DFT results

Rb$_{2}$Cu$_{2}$HfTe$_{4}$ (rubidium copper hafnium telluride) (space group C2/m, No. 12) by DFT (PBEsol) -> average volume per atom 28.5 Å3/atom
SnMg$_{2}$SiAs$_{4}$ (space group I$\bar{4}$, No. 82) by hybrid DFT (HSE06) -> average volume per atom 25.4 Å3/atom
Y-Pt-Ag compound YPtAg$_{2}$ (space group I4/mmm, No. 139) by DFT (r2SCAN) -> average volume per atom 18.8 Å3/atom
Mg-Y-Cu compound Mg$_{2}$Y$_{2}$Cu (space group Ibam, No. 72) by SevenNet-0 (machine-learned potential) -> average volume per atom 24.5 Å3/atom
SnAgBaNaSe$_{4}$ (space group I$\bar{4}$, No. 82) by r2SCAN+SOC -> average volume per atom 29.2 Å3/atom
Ta-Nb compound Ta$_{3}$Nb$_{4}$ (space group I4/mmm, No. 139) by DFT (r2SCAN) -> average volume per atom 18.0 Å3/atom
Ga$_{2}$Al$_{3}$O$_{8}$ (gallium aluminum oxide) (space group C2/m, No. 12) by DFT (r2SCAN) -> average volume per atom 9.7 Å3/atom
Hf2Co2Zn (space group Immm) by DFT (r2SCAN) -> average volume per atom 15.1 Å3/atom